Computed values

Within r²SCAN, a (001)-oriented surface of monoclinic Ti$_{6}$In$_{2}$O (C2/m) is found to have a work function Φ of 4.35 eV. Within r²SCAN, a (21$\bar{3}$1)-oriented surface of hexagonal GdNi$_{5}$ (P6/mmm) is found to have a work function Φ of 4.05 eV. Within r2SCAN+rVV10, a (21$\bar{3}$0)-oriented surface of hexagonal BaTaS$_{3}$ (P6$_{3}$/mmc) is found to have a work function Φ of 3.65 eV. Within r2SCAN+rVV10, a (12$\bar{3}$2)-oriented surface of rhombohedral Ba$_{4}$CoO$_{6}$ (R$\bar{3}$c) (without spin polarization) is found to have a work function Φ of 2.66 eV. Within r²SCAN, a (010)-oriented surface of orthorhombic Hf$_{2}$TaC$_{3}$ (Pnma) is found to have a work function Φ of 3.45 eV. The (201) surface of Sc2Au (Pnma) was studied in r²SCAN, where its work function Φ equals 3.34 eV. Within r²SCAN, a (112)-oriented surface of tetragonal LaNiCuSn$_{2}$ (P4/nmm) (without spin polarization) is found to have a work function Φ of 3.95 eV. Within GGA-PBEsol, a (10$\bar{1}$0)-oriented surface of hexagonal Ta$_{3}$AsTe$_{3}$ (P6$_{3}$/m) is found to have a work function Φ of 4.70 eV. A (001)-oriented surface of tetragonal Sr$_{5}$Tl$_{3}$ (I4/mcm) was studied in GGA-PBEsol, where its work function Φ equals 2.91 eV. Within r²SCAN, a (201)-oriented surface of orthorhombic Ti$_{2}$Zn$_{5}$Ge (Pbam) is found to have a work function Φ of 4.36 eV. A (122)-oriented surface of triclinic LiAg$_{5}$Cd$_{4}$ (P$\bar{1}$) was studied in r²SCAN, where its work function Φ equals 4.31 eV. Within r²SCAN, a (201)-oriented surface of orthorhombic Y$_{4}$BSe$_{3}$ (Cmmm) is found to have a work function Φ of 2.97 eV. The (101) surface of Y2Zr2N3 (C2/m) was studied in r²SCAN, where its work function Φ equals 2.34 eV. Within r2SCAN+rVV10, a (100)-oriented surface of tetragonal La$_{3}$In$_{4}$Ge (I4/mcm) is found to have a work function Φ of 3.58 eV. The (001) surface of Sc2TiN3 (I4/mmm) was studied in r2SCAN+rVV10, where its work function Φ equals 2.08 eV. A (001)-oriented surface of orthorhombic Sc$_{3}$InO$_{2}$ (Pmmn) was studied in r²SCAN, where its work function Φ equals 4.01 eV.